Computed values

AgBiSiSe₄ [C2], C2-ordered by r2SCAN meta-GGA → CBM effective mass 1.16 m_0
WN (tungsten mononitride) [I4₁md] by r2SCAN+SOC → density of states within about 0.2 eV of the Fermi energy 0.369 states/eV per atom, mean magnitude of the group velocity on the Fermi surface 5.748 10⁵ m/s
InGaCdO₄ [R3m] by GGA-PBEsol → theoretical min. direct gap 0.669 eV
LaFe₂Ga [P6₃/mmc], ferromagnetic order by r2SCAN meta-GGA → magnetic moment 1.10 μB/atom
K2SeCl2Br4 [I4/m] by r2SCAN meta-GGA → E_form -1.18 eV per atom
rammelsbergite (nickel diarsenide) [Pnnm] by GGA-PBEsol → density of states within about 0.2 eV of the Fermi energy 0.409 states/eV per atom
Pd₂AuAgSn₄ [P-3m1], under uniaxial strain of +0.5% in the [0001] direction by GGA-PBEsol → density of states within about 0.2 eV of the Fermi energy 0.369 states/eV per atom, strain energy per atom 0.070 meV/atom, uniaxial tensile stress (negative in compression) 0.420 GPa
kotulskite (PdTe) [P63/mmc] by WC → density of states within about 0.2 eV of the Fermi energy 0.525 states/eV per atom, mean magnitude of the group velocity on the Fermi surface 5.730 10⁵ m/s
Tl₃SeO₄F [I4/mcm], under uniaxial strain of -1.2% in the [001] direction by GGA-PBEsol → theoretical bandgap 2.66 eV
ordered Si₀.₅Sn₀.₅ [I-4], biaxially strained by +1.6% in the (001) plane, cell otherwise fixed by r2SCAN meta-GGA → theoretical bandgap 0.67 eV
ordered Sn₂Si₂H₃Cl₅ [P-1] by rVV10 (remark: doubtful) → CBM effective mass 0.82 m_0
HfCoGe [Pnma], under biaxial strain of +2.4% in the (001) plane by r2SCAN meta-GGA (remark: doubtful: the average over energy may be far from the value at the Fermi level itself, and can even change the other way) → density of states within about 0.4 eV of the Fermi energy 0.665 states/eV per atom
ordered Ge₀.₅Sn₀.₅S₀.₇₅Te₀.₂₅ [Cm] by HSE03 → theoretical min. direct gap 0.355 eV
CaSnN₂ [Pmmn] by GGA-PBEsol (remark: without LO-TO splitting) → maximum zone-center phonon frequency (no LO-TO splitting) 720 cm^-1
rhombohedral Al4C3 [R-3m], +3.6% shear strain between [1-100] and [11-20] by mBJ → CBM effective mass 0.36 m_0
YAl₃O₆ [R-3] by GGA-PBEsol → Debye temperature from elastic constants 753.1 K
C₂Cl₆Zn [P2₁/c], at p = 2 GPa by OFR2 → theoretical min. direct gap 3.481 eV
Y₂TiCu₆ [P6/mmm] by DFT-LDA → density of states within about 0.2 eV of the Fermi energy 0.852 states/eV per atom
SrHgAs [P-6m2], lattice fixed to that of SrAuAs by GGA-PBEsol → elastic stiffness constant C44 33.80 GPa
CoNi₄Cu₃ [Cmmm], lattice fixed to that of CoNi₄Ag₃ by DFT-LDA → density of states within about 0.2 eV of the Fermi energy 1.261 states/eV per atom, spin polarization P close to the Fermi level -70.17 %, maximum atom-resolved spin moment 1.889 Bohr magnetons
Y₄SiPTeSe [P2/m] by GGA-PBEsol → volume per atom 24.4 Å^3/atom
ordered In₁.₅Ga₀.₅NAs [Pmm2] by DFT-LDA (remark: doubtful: it includes the strain energy of another functional's geometry) → E_form -0.03 eV per atom
TaNbSi₃C₅ [P3m1], +2% axial strain along [1-100] at fixed cross-section by BEEF-vdW → density of states within about 0.2 eV of the Fermi energy 0.345 states/eV per atom, strain energy per atom 5.545 meV/atom, uniaxial tensile stress (negative in compression) 7.457 GPa
ordered Ga₀.₂Al₀.₈P₀.₂As₀.₈ [R3m] by SCAN → E_form -0.58 eV per atom